Computed values

At the PBE level, tetragonal LaCu$_2$Sn$_2$ (No. 129) (uniaxial [001] strain of +1.5%) shows an E$_{strained}$ − E$_{unstrained}$ of 1.022 meV atom⁻¹ and an applied uniaxial stress (σ > 0 for tension) of 1.072 GPa. At the PET-MAD-S 1.6 (machine-learned potential) level, tetragonal Pb$_2$F$_2$ClBr (No. 99) (uniaxial [100] strain of -3%) shows an E$_{strained}$ − E$_{unstrained}$ of 3.030 meV atom⁻¹ and an applied uniaxial stress (σ > 0 for tension) of -1.515 GPa. According to rigid-ion Morse (force field), thortveitite (Sc$_2$Si$_2$O$_7$) (under biaxial strain of -2% in the (001) plane) has an E$_{strained}$ − E$_{unstrained}$ of 7.257 meV atom⁻¹ and an average in-plane stress (σ$_{xx}$ + σ$_{yy}$)/2 (tensile > 0) of -5.134 GPa. At the PET-OMat-S (machine-learned potential) level, rhombohedral Sr$_2$BN$_2$Br (No. 166) (-3% (0001) biaxial strain, out-of-plane dimension fixed) shows an E$_{strained}$ − E$_{unstrained}$ of 14.61 meV atom⁻¹ and an average in-plane stress (σ$_{xx}$ + σ$_{yy}$)/2 (tensile > 0) of -3.784 GPa. According to PBE, phenacite-type Ge$_3$N$_4$ (under biaxial strain of +1% in the (0001) plane) has an E$_{strained}$ − E$_{unstrained}$ of 3.044 meV atom⁻¹ and an average in-plane stress (σ$_{xx}$ + σ$_{yy}$)/2 (tensile > 0) of 3.789 GPa. At the GFN1-xTB (tight binding) level, an ultrathin sheet of WMo$_2$S$_6$ (+1.6% equibiaxial in-plane strain) shows an E$_{strained}$ − E$_{unstrained}$ of 5.595 meV atom⁻¹ and an average in-plane stress (tensile positive) of 1.776 N/m. At the rev-vdW-DF2 level, trigonal Sn$_2$Si$_4$C$_3$Ge$_3$ (No. 156) (under biaxial strain of +3.6% in the (0001) plane) (remark: doubtful) shows an E$_{strained}$ − E$_{unstrained}$ of 23.25 meV atom⁻¹ and an average in-plane stress (σ$_{xx}$ + σ$_{yy}$)/2 (tensile > 0) of 6.081 GPa. At the r2SCAN level, tetragonal SrTiO$_3$ (uniaxial [001] strain of +2%) shows an E$_{strained}$ − E$_{unstrained}$ of 3.788 meV atom⁻¹ and an applied uniaxial stress (σ > 0 for tension) of 4.974 GPa. According to AM05, monoclinic ordered Ge$_{0.25}$Si$_{0.75}$O$_2$ (No. 5) (uniaxial [010] strain of -1.2%) has an E$_{strained}$ − E$_{unstrained}$ of 0.299 meV atom⁻¹ and an applied uniaxial stress (σ > 0 for tension) of -0.561 GPa. According to r2SCAN, orthorhombic ordered W$_{0.5}$Mo$_{0.5}$O$_3$ (No. 38) (under biaxial strain of +1% in the (001) plane) has an E$_{strained}$ − E$_{unstrained}$ of 2.493 meV atom⁻¹ and an average in-plane stress (σ$_{xx}$ + σ$_{yy}$)/2 (tensile > 0) of 2.833 GPa. According to SevenNet-l3i5+D3(BJ) (machine-learned potential), α-quartz SiO$_2$ (No. 154) (uniaxial [0001] strain of -2.4%) has an E$_{strained}$ − E$_{unstrained}$ of 2.327 meV atom⁻¹ and an applied uniaxial stress (σ > 0 for tension) of -2.462 GPa. According to PET-OMAD-S+D3(BJ) (machine-learned potential), K2O6BrCl (R3m) (+3.6% uniaxial strain along [1-100]) has an E$_{strained}$ − E$_{unstrained}$ of 1.015 meV atom⁻¹ and an applied uniaxial stress (σ > 0 for tension) of 0.640 GPa. At the r2SCAN level, tetragonal KSrZrNbO$_6$ (No. 129) (under biaxial strain of +0.75% in the (001) plane) shows an E$_{strained}$ − E$_{unstrained}$ of 1.729 meV atom⁻¹ and an average in-plane stress (σ$_{xx}$ + σ$_{yy}$)/2 (tensile > 0) of 2.990 GPa. According to PET-OMat-S (machine-learned potential), an ultrathin sheet of GaSe (-1% equibiaxial in-plane strain) has an E$_{strained}$ − E$_{unstrained}$ of 1.796 meV atom⁻¹ and an average in-plane stress (tensile positive) of -0.927 N/m. According to PET-OMat-S (machine-learned potential), tetragonal Ti$_4$Ru$_5$Ni (No. 123) (under biaxial strain of -1.5% in the (110) plane) has an E$_{strained}$ − E$_{unstrained}$ of 7.574 meV atom⁻¹ and an average in-plane stress (σ$_{xx}$ + σ$_{yy}$)/2 (tensile > 0) of -5.901 GPa. At the AM05 level, InGa3As2Sb2 (P3m1) (+1.6% biaxial strain in the (0001) plane) shows an E$_{strained}$ − E$_{unstrained}$ of 4.952 meV atom⁻¹ and an average in-plane stress (σ$_{xx}$ + σ$_{yy}$)/2 (tensile > 0) of 1.736 GPa. At the PBEsol level, dolomite-type BaB$_2$TiO$_6$ (uniaxial [0001] strain of +1%) shows an E$_{strained}$ − E$_{unstrained}$ of 0.111 meV atom⁻¹ and an applied uniaxial stress (σ > 0 for tension) of 0.553 GPa. According to PET-OMAD-S (machine-learned potential), Nb4RuAlC2 (P-3m1) (+2.25% shear strain between [0001] and [11-20]) has an E$_{strained}$ − E$_{unstrained}$ of 1.506 meV atom⁻¹ and a τ of 1.563 GPa. According to LDA, ZrSiC2 (R3m) (+1.5% uniaxial strain along [0001]) has an E$_{strained}$ − E$_{unstrained}$ of 2.938 meV atom⁻¹ and an applied uniaxial stress (σ > 0 for tension) of 4.916 GPa. At the GFN1-xTB (tight binding) level, rhombohedral ordered Ge$_{0.7}$Si$_{0.3}$ (No. 160) (under biaxial strain of -0.8% in the (10-10) plane) shows an E$_{strained}$ − E$_{unstrained}$ of 1.328 meV atom⁻¹ and an average in-plane stress (σ$_{xx}$ + σ$_{yy}$)/2 (tensile > 0) of -1.129 GPa. At the optB88-vdW level, trigonal HfZrTi$_2$S$_8$ (No. 156) (+4.5% (0001) biaxial strain, out-of-plane dimension fixed) shows an E$_{strained}$ − E$_{unstrained}$ of 41.54 meV atom⁻¹ and an average in-plane stress (σ$_{xx}$ + σ$_{yy}$)/2 (tensile > 0) of 6.397 GPa. According to PBEsol, hexagonal ordered Ge$_{1.5}$Si$_{1.5}$N$_4$ (No. 174) (uniaxial [11-20] strain of -1%) has an E$_{strained}$ − E$_{unstrained}$ of 0.898 meV atom⁻¹ and an applied uniaxial stress (σ > 0 for tension) of -2.456 GPa. At the rigid-ion Morse (force field) level, rhombohedral MnCoSn$_2$O$_6$ (No. 146) (-3.6% (0001) biaxial strain, out-of-plane dimension fixed) shows an E$_{strained}$ − E$_{unstrained}$ of 35.97 meV atom⁻¹ and an average in-plane stress (σ$_{xx}$ + σ$_{yy}$)/2 (tensile > 0) of -14.99 GPa. At the PET-OMAD-S (machine-learned potential) level, monoclinic Y$_2$GeO$_5$ (No. 15) (+1.6% (001) biaxial strain, out-of-plane dimension fixed) shows an E$_{strained}$ − E$_{unstrained}$ of 5.144 meV atom⁻¹ and an average in-plane stress (σ$_{xx}$ + σ$_{yy}$)/2 (tensile > 0) of 3.686 GPa.